Calculations on Na2HgSe2 (I4/mmm, no. 139) ((001) biaxial strain, ε = -0.8%) with PBEsol yield a static k value of 7.7.
Calculations on CaNi2AgZn2 (P-3m1) with HSE03 yield a C33 of 66.56 GPa, a C44 of 26.99 GPa, an isotropic Poisson ratio (VRH) of 0.321, a longitudinal wave velocity of the polycrystalline aggregate of 4.021 km s⁻¹, a polycrystalline shear wave velocity of 2.065 km s⁻¹ and a Debye characteristic temperature from elastic data of 267.6 K.
Calculations on V3Cu2 (I4/mmm, no. 139) with HISS yield a V/N of 12.4 Å³ per atom.
Calculations on Sr2AsCl (R-3m, no. 166) with HSE06 yield a theoretical bandgap of 2.04 eV.
Calculations on Pb3Hf2SnO9 (P3m1, no. 156) with PBEsol yield a lowest optical-branch frequency at the BZ center (negative for an imaginary mode) of 15.89 1/cm, an average ε∞ of 5.873, a direction-averaged n(0) of 2.424 and a signed birefringence (nε − nω) of -0.037.
With AM05, we obtain for MgYAu2Zn2 (P-3m1) a DOS within ~0.2 eV of EF of 0.454 states/eV per atom.
Calculations on HfW3S6Te2 (P3m1, no. 156) with rVV10 yield a C33 of 57.72 GPa, a C44 of 10.85 GPa and an isotropic Poisson ratio (VRH) of 0.266.
With r2SCAN, we obtain for Ba4Zn5Bi (C2/m) (remark: doubtful: the cell and its end members may not have kept one structure) a mixing enthalpy with respect to Immm Ba2Zn3 and Immm Ba2Bi3 of 22.37 meV atom⁻¹.
With PBEsol, we obtain for MoGeSi (I4mm, no. 107) a DOS within ~0.2 eV of EF of 0.127 states/eV per atom, a Voigt–Reuss–Hill shear modulus of 161.3 GPa, a Young's modulus (Voigt–Reuss–Hill average) of 380.6 GPa, a C11 of 364.9 GPa, a C12 of 123.9 GPa and a C13 of 94.74 GPa.
With PBEsol, we obtain for Gd3RbTl2S6 (C2/m, no. 12) a V/N of 26.0 Å³ per atom.
Calculations on AuZn5 (P-62m) (at 10 GPa) with LDA yield a theoretical bandgap of 0.00 eV.
With LAK, we obtain for BaPd2P2 (P4/mmm, no. 123) a formation energy of -0.85 eV/atom.
With PBEsol, we obtain for Ge4S2SeTe (Cm, no. 8) a distance from sulfur to the closest atom in its first coordination shell of 2.498 Å and a longest S–X distance (X = first-shell neighbor) of 2.569 Å.
Calculations on Ga5Al3As8 (P3m1, no. 156) with LDA yield a V/N of 22.2 Å³ per atom.
Calculations on Ga3BSb4 (P-4m2, no. 115) with r2SCAN0 yield a theoretical direct band gap of 1.225 eV.
Calculations on Au3TaSe2Te2 (Cmm2, no. 35) with rMS-RPBEl (remark: doubtful: it includes the strain energy of another functional's geometry) yield a formation energy of -0.29 eV/atom.
Calculations on Rb2HfCl2I4 (C2/m, no. 12) with r2SCAN yield a mean distance d_avg of the 2 nearest atoms from the Hf site of 2.423 Å.
With PBEsol, we obtain for GaInAs2 (R-3m, no. 166) a lowest optical-branch frequency at the BZ center (negative for an imaginary mode) of 79.58 1/cm, a basal-plane resistivity due to electron-phonon scattering at 300 K of 30.10 micro-ohm cm, a ρc (phonon-limited, 300 K) of 29.48 micro-ohm cm, an electron-phonon coupling constant λ of 1.434 and a conduction-electron mean free path at 300 K of 3.023 nm.
With r2SCAN+rVV10, we obtain for MoAu6Zn (P4/mmm, no. 123) a V/N of 17.0 Å³ per atom.
With LDA, we obtain for Ag2HgGeSe3Te (Cm, no. 8) a V/N of 26.8 Å³ per atom.
Calculations on YPdZn4 (R3m, no. 160) with r2SCAN+SOC yield a V/N of 16.6 Å³ per atom.
With HSE06, we obtain for arsenopyrite-type FeAsTe ([010] axis strained by -3%, remaining dimensions unchanged) a lowest optical-branch frequency at the BZ center (negative for an imaginary mode) of 109.6 1/cm.
With PBEsol, we obtain for Ga4AlAs5 (Imm2, no. 44) a lowest optical-branch frequency at the BZ center (negative for an imaginary mode) of 61.54 1/cm.
Calculations on Mg2OS (Pmmn) (-0.8% biaxial strain in the (001) plane) with PET-OMat-S (machine-learned potential) yield a V/N of 14.0 Å³ per atom.